Simulation summary

r²SCAN-L predicts that ordered In₀.₅Ga₀.₅N in P3m1 (uniaxial ε_[0001] = -3%, ε⊥ = 0) has an E_strained − E_unstrained of 11.66 meV per atom and a tension-positive uniaxial stress of -9.402 GPa.

r2SCAN gives InGaAlAs₃ in P3m1 (uniaxial ε_[0001] = +3%, ε⊥ = 0) an E_strained − E_unstrained of 9.170 meV per atom and a tension-positive uniaxial stress of 3.945 GPa.

LAK gives palladinite (PdO) (uniaxial ε_[001] = +3%, ε⊥ = 0) an E_strained − E_unstrained of 9.586 meV per atom and a tension-positive uniaxial stress of 8.493 GPa.

PBEsol gives Lu₃CuO₆ in P1̄ (uniaxial ε_[100] = +3%, ε⊥ = 0) an E_strained − E_unstrained of 8.099 meV per atom and a tension-positive uniaxial stress of 6.974 GPa.

r2SCAN predicts that B1 MgSe (under uniaxial strain of +2.4% in the [001] direction) has an E_strained − E_unstrained of 3.549 meV per atom and a tension-positive uniaxial stress of 2.278 GPa.

r2SCAN gives diamond (C) (-2.4% (110) biaxial strain) an E_strained − E_unstrained of 27.64 meV per atom and an avg. in-plane stress (+ = tension) of -33.51 GPa.

r2SCAN predicts that Ca3CdO4 in Pmmm (-0.5% biaxial strain in the (001) plane) has an E_strained − E_unstrained of 0.528 meV per atom and an avg. in-plane stress (+ = tension) of -1.260 GPa.

PET-OMat-S (machine-learned potential) gives 2H-YCuO2 in P63/mmc (+1.6% uniaxial strain along [0001]) an E_strained − E_unstrained of 2.645 meV per atom and a tension-positive uniaxial stress of 3.468 GPa.

AM05 predicts that Pb₅S₂Se₂Te in R3m (uniaxial ε_[0001] = +2%, ε⊥ = 0) has an E_strained − E_unstrained of 2.588 meV per atom and a tension-positive uniaxial stress of 1.467 GPa.

PBEsol predicts that kesterite Ag₂ZnSiS₄ (under uniaxial strain of -0.8% in the [110] direction) has an E_strained − E_unstrained of 0.277 meV per atom and a tension-positive uniaxial stress of -0.551 GPa.

BEEF-vdW gives CsLiGeF₆ in P312 ((0001) biaxial strain, ε∥ = +3%, ε⊥ = 0) an E_strained − E_unstrained of 4.143 meV per atom and an avg. in-plane stress (+ = tension) of 1.578 GPa.

SevenNet-0+D3(BJ) (machine-learned potential) predicts that K₂SrSnTe₄ in I4̄2m (uniaxial ε_[100] = +1.5%, ε⊥ = 0) has an E_strained − E_unstrained of 0.725 meV per atom and a tension-positive uniaxial stress of 0.446 GPa.

r²SCAN+D3(BJ)-ATM+SOC predicts that Ta₂O₅ in C2/m (-2% (100) biaxial strain) has an E_strained − E_unstrained of 7.075 meV per atom and an avg. in-plane stress (+ = tension) of -3.404 GPa.

r²SCAN+D3(BJ) gives AgBS₂ in C2/c (-3% (001) biaxial strain) (remark: doubtful: it relaxed to a cell whose proportions differ from the given one's by over 8%) an E_strained − E_unstrained of 10.52 meV per atom and an avg. in-plane stress (+ = tension) of -3.123 GPa.

PET-OMat-S (machine-learned potential) gives AgGaGeSe4 in I-4 (-1.2% uniaxial strain along [100]) an E_strained − E_unstrained of 0.307 meV per atom and a tension-positive uniaxial stress of -0.331 GPa.

LDA predicts that Sn₃Ge₈Si in P3m1 (+6.75% [112̄0]/[0001] shear strain) has an E_strained − E_unstrained of 10.46 meV per atom and a shear component of the stress tensor of 1.915 GPa.

rVV10 predicts that HfZrTi₂S₈ in P3m1 (under uniaxial strain of -3% in the [112̄0] direction) has an E_strained − E_unstrained of 8.067 meV per atom and a tension-positive uniaxial stress of -4.152 GPa.

LDA predicts that 4H-ZnS (under uniaxial strain of -1.2% in the [112̄0] direction) has an E_strained − E_unstrained of 0.823 meV per atom and a tension-positive uniaxial stress of -1.172 GPa.

PBEsol predicts that Li2O in Pnma (+2.4% biaxial strain in the (001) plane, other dimensions held) has an E_strained − E_unstrained of 5.193 meV per atom and an avg. in-plane stress (+ = tension) of 4.328 GPa.

MACE-MPA-0 (machine-learned potential) gives NiAuIn in Imma (+3% uniaxial strain along [010]) an E_strained − E_unstrained of 3.122 meV per atom and a tension-positive uniaxial stress of 1.764 GPa.

r2SCAN predicts that In₂Al₅As₆Sb in R3m ((0001) biaxial strain, ε∥ = -2.25%, ε⊥ = 0) has an E_strained − E_unstrained of 13.53 meV per atom and an avg. in-plane stress (+ = tension) of -3.915 GPa.

r2SCAN predicts that NaGeCl₃ in R3c ((0001) biaxial strain, ε∥ = +2.25%, ε⊥ = 0) has an E_strained − E_unstrained of 1.616 meV per atom and an avg. in-plane stress (+ = tension) of 0.362 GPa.

r²SCAN+SOC predicts that rutile SnO2 in P42/mnm (-3.6% biaxial strain in the (100) plane) has an E_strained − E_unstrained of 28.52 meV per atom and an avg. in-plane stress (+ = tension) of -10.51 GPa.

r²SCAN+D4 predicts that ordered GaSe₀.₅S₀.₅ in P3m1 (uniaxial ε_[11̄00] = +1.5%, ε⊥ = 0) has an E_strained − E_unstrained of 1.778 meV per atom and a tension-positive uniaxial stress of 1.626 GPa.